Ba2MnRuO6 (C2/m) by HSE06 -> total magnetic moment per atom 0.00 Bohr magnetons per atom